First-principles data

* hexagonal CrSi2 (10-10) with a cubic ZrB12 (110) overlayer: r2SCAN+rVV10 shortest interfacial contact distance 1.98 Å
* ZrNi2Ga/AlSb (001) contact: r2SCAN interface energy E_int 0.43 J m-2